crystal & method & remark & base-10 logarithm of the desorption rate constant in s⁻¹ at 200 °C & base-10 logarithm of the desorption rate constant in s⁻¹ at 300 °C & base-10 logarithm of the desorption rate constant in s⁻¹ at 400 °C \\
\hline
AlH3(N(CH3)3) adsorbed on Al/Cu-terminated η2-CuAl(001) (axes b < c < a) & detailed balance with unit sticking on r²SCAN+rVV10//rev-vdW-DF2 & the same calculation in rev-vdW-DF2 missed its lab check on binding energies & -7.4 & -3.0 & 0.1 \\
Al(N(CH$_{3}$)$_{2}$)(CH$_{3}$)$_{2}$ adsorbate on the Al-terminated ZrAl$_{3}$(110) surface (D0₂₃ structure) & detailed balance with unit sticking on rev-vdW-DF2 & this method missed its lab check on binding energies; some starts fell apart, so it may be short-lived & -0.8 & 2.7 & 5.2 \\